First-principles data

| compound | space group | system | method | remark | net moment [μB/atom] | expt. |
|---|---|---|---|---|---|---|
| TiMoS3Te | P3m1 | - | GGA-PBEsol | - | 0.00 | - |
| MnCo2Sn | Fm-3m | +3.38% shear strain between [110] and [001] | DFT-LDA | - | 1.25 | unstrained MnCo2Sn (Fm-3m): saturation moment per atom = 1.24 μB (low temperature compared to Tc, SQUID magnetometry) |
| DyTi₂Co₂ | Fmmm | - | r2SCAN meta-GGA | doubtful: the cell isn't fully relaxed | 1.03 | - |
| MnRuPdAl | F-43m | on the lattice of MnRuNiAl | GGA-PBEsol | - | 0.99 | - |
| YMn2Pb2 | I4/mmm | - | r2SCAN+SOC | not the ground state | 1.60 | - |
| TiMnTe₄ | P-3m1 | [11-20]–[0001] shear strain: +0.75% | HSE03 | - | 0.55 | - |
| Fe₆ZnGe | P4/mmm | - | DFT-LDA | - | 1.68 | - |
| LuCo₂ | I4₁/amd | - | PBEsol+SOC | - | 0.59 | - |
| MnZn₃Te₄ | P-42m | (110) biaxial strain, ε = -1.6% | revM11 | - | 0.00 | - |
| BaEu₄Y | P4/mmm | - | GGA-PBEsol | - | 5.01 | - |
| MnCd₃Se₄ | P-42m | - | r2SCAN+rVV10 | - | 0.00 | - |
| Ni2PdIn | P4/mmm | - | r2SCAN meta-GGA | - | 0.21 | - |
| CuSiO₃ (copper metasilicate) | Pmma | (001) biaxial strain, ε = -1% | RS-DDH | not the ground state | 0.20 | - |
| Fe₂GaB₂ | Cmmm | - | r2SCAN meta-GGA | - | 0.61 | - |
| YCo₄Sn | Cmmm | - | HSEsol | - | 1.27 | - |
| Zr₅VAu₂ | P-4m2 | - | SCAN+rVV10 | not the ground state | 0.23 | - |
| GdSnN | P4/nmm | external pressure of 0.5 GPa | GGA-PBEsol | - | 2.20 | - |
| MnAl3 | Pm-3m | at 12 GPa | HSE06 hybrid DFT | - | 0.88 | - |
| MnGa₂S₄ (manganese thiogallate) | I-4 | - | GGA-PBEsol | - | 0.71 | - |
| Mn2CdZnO4 | I-42m | - | TASK | not the ground state | 1.25 | - |
| CdMnTe₂ | Pmm2 | - | PBEsol+SOC | not the ground state | 1.25 | - |
| Na2Fe2OTe2 | I4/mmm | on the lattice of Na2Fe2OSe2 | GGA-PBEsol | - | 0.86 | - |
| Cu₇Co | Fm-3m | in the Rh₇Co lattice | HSE06 hybrid DFT | - | 0.27 | - |
| DyPtBi | F-43m | - | GGA-PBEsol | - | 1.61 | - |